Formula  Method  Remark  Formation energy [eV/atom]
amorphous Al48Si45Y7 oxide  r²SCAN  a learned potential made the glass  -3.054
Si0.74Sc0.26O1.203N0.445 glass  r²SCAN  a learned potential made the glass  -2.519
amorphous Mg64Si36 oxynitride with 8% N  r²SCAN  a learned potential made the glass  -2.742
amorphous Ge20Sb9Te41.9S29.1  r2SCAN+D3  a learned potential made the glass  -0.090